Calculated properties

With DFT (PBEsol), we obtain for orthorhombic ThFe2CSi (100) (Cmcm) (7.7 Å film) a net magnetization of 0.26 μB per atom. Calculations on a freestanding sheet of monoclinic ordered Hf0.5Zr0.5SSe (Cm) (2 layers) with PBE+D3(BJ) yield an electron affinity χ of 5.16 eV. Calculations on a neutral N interstitial in TiNbC (P3m1) (27-atom cell, from the pure elements) with DFT (PBEsol) yield an energy of formation of -3.93 eV. Experimentally, LiCoO2 (R-3m) has a work function of 4.36 eV (p-type). Calculations on HT-LiCoO2 (11-20) (8.5 Å film) with DFT-LDA yield an E_vac − EF of 4.76 eV.